DFT results

With r2SCAN meta-GGA, we obtain for triclinic ordered HfSnS2.5SeTe0.5 (P1, triclinic) (remark: doubtful: it includes the strain energy of another functional's geometry) an energy of mixing from Sn4S5Se2Te and Hf4S5Se2Te in the Cm structure of 48.06 meV/atom.